Within PBE0-D3(BJ), the gas-phase reaction BH3(AsH3) → BH3 + AsH3 is found to have a B-As bond length to the leaving ligand in the reactant of 2.051 Å, a total Wiberg-Mayer bond order to the leaving ligand of 0.90, a relaxed force constant of the bond that breaks of 123 N/m, a net charge on the dissociating ligand in the undissociated reactant from Bader analysis of 0.16 e and a De to unrelaxed fragments of 138 kJ mol⁻¹.